Calculated properties

Ga at the Σ7 (21-30)[0001] symmetric tilt grain boundary in hcp Ru, substituting on the most open Ru site, one solute atom per 0.61 nm²; DFT-r2SCAN (remark: this method missed its lab check); segregation energy ΔE_seg from a bulk Ru substitutional site (negative if bound) -0.80 eV
Ti segregated to the coincidence interface between Ru(0001) and N-terminated TaN(0001) in the WC structure, solute on an Ru site 0.4 Å from the interface, one per 1.01 nm², 16:13 cell match, 13.9° rotation, TaN strain 2.2% and 2.2%; DFT-r2SCAN (remark: not checked against measurements; an idealized interface, with no sites tried inside the TaN); segregation energy ΔE_seg from a bulk Ru substitutional site (negative if bound) -2.27 eV